DFT results

r2SCAN run on TiPtGa in P63/mmc finished: lattice vibrational free energy at 50 K = 29 meV/atom, lattice vibrational free energy at 100 K = 25 meV/atom, lattice vibrational free energy at 200 K = 4 meV/atom, lattice vibrational free energy at 298 K = -27 meV/atom, lattice vibrational free energy at 600 K = -166 meV/atom, lattice vibrational free energy at 1000 K = -410 meV/atom